First-principles data

a free-standing (100) film of 6 cation layers cut from polar orthorhombic (Pca21) HfO2, polar axis c, with 2 × (O replaced by NH) on each face per 25 Å² cell by r²SCAN+rVV10 (remark: not checked against measurements) => surface relaxation of the metal-layer spacing d_1,2 compared with the bulk crystal (first layer outermost, mean of both surfaces) -3.1 %, surface relaxation of the metal-layer spacing d_2,3 compared with the bulk crystal (first layer outermost, mean of both surfaces) 0.3 %, surface relaxation of the metal-layer spacing d_3,4 compared with the bulk crystal (first layer outermost, mean of both surfaces) 0.3 %
free-standing ZrO₂ slab (parent phase: monoclinic P21/c, orientation: (001), cation layers: 8), 2 F in place of one O, substitution density 2 per 27 Å² on each surface by r²SCAN+rVV10 (remark: not checked against measurements) => surface relaxation of the metal-layer spacing d_1,2 compared with the bulk crystal (first layer outermost, mean of both surfaces) 0.4 %, surface relaxation of the metal-layer spacing d_2,3 compared with the bulk crystal (first layer outermost, mean of both surfaces) -0.7 %, surface relaxation of the metal-layer spacing d_3,4 compared with the bulk crystal (first layer outermost, mean of both surfaces) -0.3 %, surface relaxation of the metal-layer spacing d_4,5 compared with the bulk crystal (first layer outermost, mean of both surfaces) -0.3 %
free-standing (112)-oriented anatase TiO₂ film (I41/amd, 6 cation layers thick), 2 Cl in place of one O, substitution density 1 per 29 Å² on each surface by r²SCAN+rVV10 (remark: not checked against measurements) => surface relaxation of the metal-layer spacing d_1,2 compared with the bulk crystal (first layer outermost, mean of both surfaces) -1.3 %, surface relaxation of the metal-layer spacing d_2,3 compared with the bulk crystal (first layer outermost, mean of both surfaces) 0.4 %, surface relaxation of the metal-layer spacing d_3,4 compared with the bulk crystal (first layer outermost, mean of both surfaces) 0.0 %
a free-standing (011) film of 8 cation layers cut from non-polar orthorhombic (Pbcn) Hf0.5Zr0.5O2, indexed on a 4.9 × 5.7 × 5.2 Å cell, Hf and Zr in alternate planes, bare by r²SCAN+rVV10 (remark: this method missed its lab check) => percentage change from bulk in the separation of cation layers 1 and 2 (labelled from the surface whose vacuum level is higher) -19.5 %, percentage change from bulk in the separation of cation layers 2 and 3 (labelled from the surface whose vacuum level is higher) 3.1 %, percentage change from bulk in the separation of cation layers 3 and 4 (labelled from the surface whose vacuum level is higher) 3.3 %, percentage change from bulk in the separation of cation layers 4 and 5 (labelled from the surface whose vacuum level is higher) -4.4 %, percentage change from bulk in the separation of cation layers 5 and 6 (labelled from the surface whose vacuum level is higher) 3.8 %, percentage change from bulk in the separation of cation layers 6 and 7 (labelled from the surface whose vacuum level is higher) 1.7 %